Computed values

1. Im-3m Nb(110)/Pca2_1 HfO2(110), lattice match 3: r2SCAN+rVV10 with HSE06 band edges (remark: this method failed a lab check: a barrier's change between two metals on one substrate) electron barrier 1.73 eV, hole barrier 4.31 eV
2. I4/mcm Hf2Ge(101) on P63/mmc Cr2AlC(10-10): r2SCAN+rVV10 work of separation 2.56 J/m², shortest distance across 2.33 Å, contact potential -0.864 eV
3. P-4m2 AlGaAs2(100) [zincblende (110)]/Cmcm BaCu4S3(011) interface: r2SCAN+rVV10 with HSE06 band edges valence offset (film less substrate) -0.231 eV, conduction offset (film less substrate) 0.653 eV
4. CoSi2(111)/MoSe2 monolayer contact: r2SCAN+rVV10 unrelaxed work of separation 0.409 J/m², spacing 3.04 Å, work function of the contact 5.27 eV, change of vacuum level on adding the sheet -0.274 eV
5. I4_1/amd Sn(100)/P-4m2 AlInP2(100) [zincblende (110)]: r2SCAN+rVV10 with HSE06 band edges (remark: this method failed a lab check: a barrier's change between two metals on one substrate) electron barrier 1.04 eV, hole barrier 1.15 eV
6. film of F-43m CdTe(110) on Fm-3m Li3Sb(110): r2SCAN+rVV10 work of separation 1.05 J/m², shortest distance across 2.78 Å, interface dipole -0.000376 eV
7. Pnma Sb2Se3(100) on Fm-3m CaSe(100): r2SCAN+rVV10 with HSE06 band edges valence offset (film less substrate) -0.343 eV, conduction offset (film less substrate) -1.85 eV
8. Zn2Sn2Sb3N (space group C2): r2SCAN formation energy 0.03 eV per atom
9. P6_3/m AcCl3(10-11)/Fd-3m Si(100) interface: r2SCAN+rVV10 with HSE06 band edges valence offset (film less substrate) -3.49 eV, conduction offset (film less substrate) 1.67 eV
10. Na2Cd3F8 (space group R-3m): HSE06 theoretical band gap 5.71 eV
11. F-43m GaP(110)/Fd-3m La2Hf2O7(110) interface: r2SCAN+rVV10 with HSE06 band edges valence offset (film less substrate) 2.62 eV, conduction offset (film less substrate) -1.07 eV
12. C2/m Sr2Ru3O10(110)/P-4m2 InGaSb2(100) [zincblende (110)]: r2SCAN+rVV10 with HSE06 band edges (remark: this method failed a lab check: a barrier's change between two metals on one substrate) electron barrier 0.257 eV, hole barrier -0.144 eV
13. 1L-CdBr2/1L-MoSi2N4: HSE06 with r2SCAN's spin-orbit shift theoretical lower sheet's gap 2.40 eV, theoretical upper sheet's gap 4.38 eV
14. Pm-3m ZrIr3(100) on Fd-3m C(100), fit 2: r2SCAN+rVV10 with HSE06 band edges (remark: this method failed a lab check: a barrier's change between two metals on one substrate) electron barrier 4.16 eV, hole barrier 1.14 eV
15. Fm-3m Au(100) on P-43m Cu3TaSe4(100): r2SCAN+rVV10 with HSE06 band edges (remark: this method failed a lab check: a barrier's change between two metals on one substrate) electron barrier 1.17 eV, hole barrier 1.22 eV
16. Mo0.5W0.5Se2 on PtSe2: r2SCAN+rVV10 with HSE06 band edges electron barrier from the lower sheet into the upper 0.399 eV
17. monolayer GaTe on PdBi2: r2SCAN+rVV10 with HSE06 band edges (remark: this method failed a lab check: a barrier's change between two contacts, against spectra) electron barrier 0.368 eV, hole barrier 1.75 eV
18. film of Pna2_1 ZnSiN2(100) on Imma SiB3(110): r2SCAN+rVV10 work of separation 2.76 J/m², shortest distance across 1.50 Å, interface dipole 0.140 eV
19. Cmcm NiB(010)/F-43m GaN(100): r2SCAN+rVV10 with HSE06 band edges (remark: this method failed a lab check: a barrier's change between two metals on one substrate) electron barrier 1.02 eV, hole barrier 1.98 eV
20. P-4m2 HgCdTe2(001) [zincblende (100)] on P42/mnm TiO2(100): r2SCAN+rVV10 work of separation 0.368 J/m², shortest distance across 2.85 Å, interface dipole -0.672 eV
21. film of R3m NiS(10-11) on R-3m CaGa2As2(10-14): r2SCAN+rVV10 shortest distance across 2.30 Å, interface dipole 1.56 eV
22. 1L-ZrSeS/1L-MoSe2: r2SCAN+rVV10 with HSE06 band edges (remark: this method failed a lab check: barrier for holes) hole barrier from the lower sheet into the upper 0.597 eV
23. junction between In0.5Al0.4375Ga0.0625As and InP, strained to InP (001): HSE06 + SOC electron barrier from the first layer into the second -0.130 eV, hole barrier from the first layer into the second 0.211 eV, theoretical first layer's gap 1.30 eV, theoretical second layer's gap 1.38 eV
24. Nb(110) on MgF2(100): r2SCAN+rVV10 spacing 2.05 Å